Computed values

InGaZnO4 (amorphous, quench rate = 270 K/ps), In atom (bonded to 6 O; 2.66 Å from the defect) at interstitial H (charge -1; as a hydroxyl; nearest metals Ga at 2.4 Å, In at 2.5 Å, Zn at 2.6 Å, In at 2.7 Å and Zn at 2.7 Å)
functional: HSE06 on r2SCAN geometries
remark: such values missed their lab check, which had only other elements; a learned potential made the glass; it may ionize in a larger cell; metals trap two of the electrons, and in HSE06 such forms are almost never as stable as charge +1; includes a lasting rearrangement of the glass; the sign means little, as η is near 1
C_Q(¹¹⁵In): -182 MHz